Simulation summary

With r2SCAN, we obtain for BaRh2GeAs (I4mm, #107) ((001) biaxial strain, ε = +3%) a cell length a of 4.218 Å, a lattice constant c of 12.44 Å, a mass density of 7.360 g/cc, a mean nearest-neighbour distance of 2.658 Å, a d_min(Ba–first shell) of 3.482 Å and a longest Ba bond length in the first coordination shell of 4.218 Å.